Computed values

Crystal	Case	Functional	Remark	⁷¹Ga quadrupolar coupling constant C_Q [MHz]	Asymmetry η_Q of the quadrupole coupling tensor
amorphous GaZnO_x (Ga/Zn = 2/1)	Ga atom (bonded to 4 O; 3.08 Å from the defect) at interstitial H (charge -1; as H on metal; nearest metals Ga at 1.6 Å, Ga at 2.7 Å, Zn at 3.0 Å, Zn at 3.0 Å and Ga at 3.1 Å)	r2SCAN meta-GGA	such values missed their lab check; a learned potential made the glass; usually not the lowest form at this charge	-19.8	0.12
amorphous In-Ga oxide (In:Ga = 1:5)	Ga atom (bonded to 4 O and 1 H; to 4 O without the defect; 1.76 Å from the defect) at an O vacancy holding one H (charge +1; as H on metal; the missing O was bonded to 3 Ga; nearest metals Ga at 1.8 Å, Ga at 2.0 Å, Ga at 2.1 Å, Ga at 3.1 Å and Ga at 3.6 Å)	r2SCAN meta-GGA	such values missed their lab check; a learned potential made the glass	-20.2	0.50